Calculated properties

gaseous GaH(NH3), name: amminehydridogallium by binary-encounter-Bethe (BEB) theory on G0W0 levels//ωB97X-D3(BJ) (remark: not checked against measurements) → electron-impact ionization rate coefficient (Maxwellian electrons, kT = 2 eV) 1.1e-15 m³/s, electron-impact ionization rate coefficient (Maxwellian electrons, kT = 3 eV) 5e-15 m³/s, electron-impact ionization rate coefficient (Maxwellian electrons, kT = 5 eV) 2.1e-14 m³/s, electron-impact ionization rate coefficient (Maxwellian electrons, kT = 10 eV) 7.5e-14 m³/s
gaseous PdF(acac), name: (acetylacetonato)fluoropalladium by binary-encounter-Bethe (BEB) theory on Hartree-Fock orbitals with an ωB97M-V threshold (remark: not checked against measurements) → electron-impact ionization rate coefficient (Maxwellian electrons, kT = 2 eV) 2.8e-16 m³/s, electron-impact ionization rate coefficient (Maxwellian electrons, kT = 3 eV) 2.3e-15 m³/s, electron-impact ionization rate coefficient (Maxwellian electrons, kT = 5 eV) 1.7e-14 m³/s, electron-impact ionization rate coefficient (Maxwellian electrons, kT = 10 eV) 1e-13 m³/s
gaseous BH2(OiPr), name: isopropoxyborane by binary-encounter-Bethe (BEB) theory on G0W0 levels//ωB97X-D3(BJ) (remark: not checked against measurements) → electron-impact ionization rate coefficient (Maxwellian electrons, kT = 2 eV) 1.4e-16 m³/s, electron-impact ionization rate coefficient (Maxwellian electrons, kT = 3 eV) 1.6e-15 m³/s, electron-impact ionization rate coefficient (Maxwellian electrons, kT = 5 eV) 1.3e-14 m³/s, electron-impact ionization rate coefficient (Maxwellian electrons, kT = 10 eV) 7.8e-14 m³/s
gaseous FeI(CO)3, name: tricarbonyliodoiron by binary-encounter-Bethe (BEB) theory on G0W0 levels//ωB97X-D3(BJ) (remark: not checked against measurements; a ground state's spin is unsure) → electron-impact ionization rate coefficient (Maxwellian electrons, kT = 2 eV) 7.9e-16 m³/s, electron-impact ionization rate coefficient (Maxwellian electrons, kT = 3 eV) 5e-15 m³/s, electron-impact ionization rate coefficient (Maxwellian electrons, kT = 5 eV) 2.7e-14 m³/s, electron-impact ionization rate coefficient (Maxwellian electrons, kT = 10 eV) 1.2e-13 m³/s
gaseous VEtCl3, name: trichloro(ethyl)vanadium by binary-encounter-Bethe (BEB) theory on G0W0 levels//ωB97X-D3(BJ) (remark: not checked against measurements) → electron-impact ionization rate coefficient (Maxwellian electrons, kT = 2 eV) 3.5e-16 m³/s, electron-impact ionization rate coefficient (Maxwellian electrons, kT = 3 eV) 3.4e-15 m³/s, electron-impact ionization rate coefficient (Maxwellian electrons, kT = 5 eV) 2.5e-14 m³/s, electron-impact ionization rate coefficient (Maxwellian electrons, kT = 10 eV) 1.3e-13 m³/s
gaseous AsO(OH)2, name: dihydroxooxoarsenic by binary-encounter-Bethe (BEB) theory on G0W0 levels//ωB97X-D3(BJ) (remark: not checked against measurements) → electron-impact ionization rate coefficient (Maxwellian electrons, kT = 2 eV) 1.1e-16 m³/s, electron-impact ionization rate coefficient (Maxwellian electrons, kT = 3 eV) 1.1e-15 m³/s, electron-impact ionization rate coefficient (Maxwellian electrons, kT = 5 eV) 8.7e-15 m³/s, electron-impact ionization rate coefficient (Maxwellian electrons, kT = 10 eV) 5.1e-14 m³/s
gaseous Zr(SiCl3)Cl3, name: trichloro(trichlorosilyl)zirconium by binary-encounter-Bethe (BEB) theory on G0W0 levels//ωB97X-D3(BJ) (remark: not checked against measurements) → electron-impact ionization rate coefficient (Maxwellian electrons, kT = 2 eV) 4.9e-16 m³/s, electron-impact ionization rate coefficient (Maxwellian electrons, kT = 3 eV) 4.8e-15 m³/s, electron-impact ionization rate coefficient (Maxwellian electrons, kT = 5 eV) 3.5e-14 m³/s, electron-impact ionization rate coefficient (Maxwellian electrons, kT = 10 eV) 1.9e-13 m³/s
gaseous RhCp(CO)(thf), name: carbonyl(cyclopentadienyl)(tetrahydrofuran)rhodium by binary-encounter-Bethe (BEB) theory on Hartree-Fock orbitals with an ωB97M-V threshold (remark: not checked against measurements) → electron-impact ionization rate coefficient (Maxwellian electrons, kT = 2 eV) 1.8e-15 m³/s, electron-impact ionization rate coefficient (Maxwellian electrons, kT = 3 eV) 9.1e-15 m³/s, electron-impact ionization rate coefficient (Maxwellian electrons, kT = 5 eV) 4.5e-14 m³/s, electron-impact ionization rate coefficient (Maxwellian electrons, kT = 10 eV) 2.1e-13 m³/s